Calculated properties

Formula; Space group; Case; Functional; Result
H2 Hf2 Pd1; No. 139; compare: mixture; DFT-PBE; "DFT-PBE atomic volume 12.68 Å³/atom; PBE formation energy -0.518 eV atom⁻¹"
Co2 Cr1 O6; No. 12; compare: mixture; DFT-PBE; "DFT-PBE atomic volume 9.53 Å³/atom; PBE formation energy -1.260 eV atom⁻¹; maximum atomic magnetic moment (PBE) 1.39 μ_B"
Na3 Ta1 Te4; No. 217; compare: mixture; DFT-PBE; "DFT-PBE atomic volume 32.69 Å³/atom; PBE formation energy -0.612 eV atom⁻¹"
Ir1 La1 P1; No. 109; compare: structure; DFT-PBE; "DFT-PBE atomic volume 20.78 Å³/atom; PBE formation energy -1.190 eV atom⁻¹"
Ge1 P1 Pd2 Sr2; No. 187; compare: mixture; DFT-PBE; "DFT-PBE atomic volume 23.73 Å³/atom; PBE formation energy -0.845 eV atom⁻¹"
YPd2Sb; Fm-3m; compare: elements; DFT-PBE; "DFT-PBE atomic volume 19.83 Å³/atom; PBE formation energy -0.853 eV atom⁻¹"
Co1 Si3 Sr1; No. 107; compare: mixture; DFT-PBE; "DFT-PBE atomic volume 17.02 Å³/atom; PBE formation energy -0.412 eV atom⁻¹"